Computed values

Within HSE, tetragonal ruthenium sesquisilicide is found to have a calculated direct band gap of 0.87 eV and a calculated band gap in the presence of spin-orbit coupling of 0.86 eV. In the lab, it shows a band gap of 0.44 eV (tetragonal (high-temperature), high-temperature phase, from resistivity, resistivity vs temperature).
hexagonal CuSrAs (P63/mmc) was studied in AMSET without the carriers' screening of phonons (r²SCAN's bands fitted to HSE06's, with spin-orbit coupling), where its relative contribution of polar optical phonons to hole scattering in the pure crystal at 300 K equals 99 %, its thermoelectric power factor (PF) anisotropy ratio, best/worst axis, with hole doping optimized for the best axis (AMSET, T = 300 K) equals 5.5, its maximum p-type power factor along the best axis at 300 K from AMSET equals 10.8 μW/(cm K²), its hole conductivity σp from AMSET (10¹⁹ holes/cm³, 300 K) equals 247 S/cm and its μp from AMSET at 300 K and 10¹⁹ holes/cm³ equals 154 cm² V⁻¹ s⁻¹.
monoclinic Mo2Tb2C3 (C2/m) was studied in r²SCAN (remark: 4f moments left out), where its net spin moment equals 0.0 μ_B/atom.
orthorhombic Rh2Ta (Pnma) was studied in r²SCAN, where its elastic shear modulus equals 68 GPa and its Young's modulus (Y) equals 188 GPa.